First-principles data

Compound	Theory	Smallest La-S interatomic distance, central atom to ligand [angstrom]	r_max(La–S), central atom to ligand [angstrom]	IAO atomic charge at the La center [e]	QTAIM charge on the central La [e]	Internuclear distance between the central atoms [angstrom]
gaseous [La(SH)3]2	PBE0-D3(BJ)	2.704	2.927	0.98	1.96	3.449